Calculated properties

stannite CuZn2InS4 (I-42m), (100) surface, 10.8 Å film
functional: HISS
ionization energy: 6.12 eV

Sn2S3, sheet
functional: rev-vdW-DF2
ionization energy: 5.82 eV

PdTl2Br2Cl4 (I4/mmm), (101) surface, 11.3 Å film
functional: r2SCAN
ionization energy: 7.00 eV

Zn2OS (I-42d, no. 122), (110)-oriented surface, 8.7 Å slab
functional: optB86b-vdW
ionization energy: 6.03 eV

La2FePdO6 (R-3, no. 148), (11-20)-oriented surface, 5.6 Å slab
functional: r2SCAN
remark: not the ground state
ionization energy: 5.27 eV

CaCu2S2 (P-3m1, no. 164), (11-20)-oriented surface, 7.7 Å slab
functional: PBEsol
ionization energy: 3.98 eV

Cs2Rb2HgBi2 (R-3m, no. 166), (11-20)-oriented surface, 12.7 Å slab
functional: PBEsol
ionization energy: 2.72 eV

ordered Rb0.6Li0.4I (Immm, no. 71), (010)-oriented surface, 12.2 Å slab
functional: PBEsol
ionization energy: 5.34 eV

ZrSnS4 (P21/m, no. 11), sheet, 2-layer-thick film
functional: TASK
ionization energy: 7.10 eV

BiSbSe2Te (R3m, no. 160), sheet, 1-layer slab
functional: r2SCAN+D3(BJ)
ionization energy: 5.79 eV

CsInBr3 (P-1, no. 2), (010)-oriented surface, 22.5 Å slab
functional: LDA
ionization energy: 6.04 eV

MgSc2SnO6 (P-3m1), (10-10) surface, 5.8 Å film
functional: HSE06
ionization energy: 6.36 eV

Ba2Y2O5 (C2/m), (010) surface, 4.3 Å film
functional: LDA
ionization energy: 3.47 eV

ordered In0.75Ga0.25P0.75Sb0.25 (Amm2, no. 38), (010)-oriented surface, 20.9 Å slab
functional: HISS
ionization energy: 5.06 eV

Ba6PtS5 (C2/m, no. 12), (010)-oriented surface, 13.4 Å slab
functional: HSE12s+SOC
ionization energy: 4.54 eV

ZrPbO4 (I41md), (110) surface, 9.8 Å film
functional: r2SCAN+rVV10
ionization energy: 7.96 eV

Pb3Sn2Se5, (010) film, ~9 Å thick ({100} of the parent cubic lattice), outermost Sn replaced by Zn
functional: PBEsol
ionization energy: 4.64 eV

ordered Ga0.6Al0.4P0.2Sb0.8 (R3m, no. 160), (11-20)-oriented surface, 8.5 Å slab
functional: HSE06
ionization energy: 5.21 eV

CdZn2O3 (Cc, no. 9), (010)-oriented surface, 15.1 Å slab
functional: HISS
ionization energy: 6.86 eV

NaICl2 (P63/mmc, no. 194), (10-10)-oriented surface, 15.2 Å slab
functional: PBEsol
ionization energy: 6.01 eV

RuAsSe (P21/c), (100) surface, 11.2 Å film
functional: revTPSS
ionization energy: 5.02 eV

CrBr2 (P42/mnm, no. 136), (001)-oriented surface, 5.6 Å slab
functional: HSE06
ionization energy: 6.84 eV

In2S3, As incorporated on the S sublattice (As_S) (site 3 of 3) in a sheet, 1-in-12 replacement
functional: vdW-DF2
remark: doubtful
ionization energy: 6.16 eV

KPbP (P63mc, no. 186), (11-20)-oriented surface, 8.3 Å slab
functional: r2SCAN
ionization energy: 3.34 eV